First-principles data

At the r2SCAN level, ZrRu3B (space group Pm-3m, cubic) shows a reflectance at 450 nm of 57 %, a reflectance at 550 nm of 45 %, a reflectance at 633 nm of 44 % and a reflectance at 650 nm of 43 %. According to r2SCAN, Cr2NiRh6 (space group Fmmm, orthorhombic) has an avg. Bader charge (Cr) of 0.96 e, an avg. Bader charge (Ni) of -0.03 e and an avg. Bader charge (Rh) of -0.32 e. According to r2SCAN, V4Ru3Pt2 (space group C2/m, monoclinic) has a volume of 13.8 Å^3/atom. According to r²SCAN shifted to the HSE06 gap, TiRuIrAl (space group F-43m, cubic) has a coefficient of direct absorption for 589 nm light of 51 per μm and a theoretical maximum power conversion efficiency of a 0.5 μm thick solar cell from direct absorption of 28.4 %. At the r2SCAN level, NbFePd6 (space group P4/mmm, tetragonal) shows a number of 4d electrons per niobium atom in filled states of 4.0, an EF-referenced center of mass of the occupied Nb 4d partial DOS of -3.47 eV, a number of 3d electrons per iron atom in filled states of 6.3, an EF-referenced center of mass of the occupied Fe 3d partial DOS of -4.03 eV, a number of 4d electrons per palladium atom in filled states of 9.3 and an EF-referenced center of mass of the occupied Pd 4d partial DOS of -3.35 eV. At the r²SCAN+rVV10 level, NaAg2Np3S8 (space group R3m) shows an electronic density of states N(EF) with SO coupling of 0.22 per eV per atom. According to r²SCAN+U, RbNi4(PO4)3 (space group Pnnm) has an avg. Bader charge (Rb) of 0.89 e, an avg. Bader charge (Ni) of 1.41 e, an avg. Bader charge (P) of 3.86 e and an avg. Bader charge (O) of -1.51 e. According to r2SCAN, BaRh2SnSb (space group P4/nmm) has a density of states at the Fermi level of 0.75 per eV per atom. According to r2SCAN, UFeGeN (space group P4/nmm, tetragonal) has a shortest U–N distance of 2.25 angstrom and a shortest Fe–Ge distance of 2.45 angstrom. At the r2SCAN level, La3Pd2Al4 (space group C2/m) shows a free-carrier plasma frequency of 2.45 eV, an rms band velocity at the Fermi level of 3.64 ×10⁵ m/s, a ρ·λ of 31.8 ×10⁻¹⁶ Ω m², a minimum plasma energy ħω_p of 1.84 eV, a largest principal plasma frequency of 3.17 eV and a ρ × λ (best axis) of 20.3 ×10⁻¹⁶ Ω m². At the r²SCAN+rVV10 level, BiPaCl2F6 (space group Pmmn) shows a shortest Pa–F distance of 2.08 angstrom, a shortest Bi–F distance of 2.31 angstrom and a shortest Bi–Cl distance of 2.49 angstrom. At the r2SCAN level, the Mössbauer hyperfine parameters of 193Ir in Hf2ZrIr (space group Cmcm, orthorhombic) shows an Ir Mössbauer isomer shift with respect to iridium metal of 2.58 mm/s.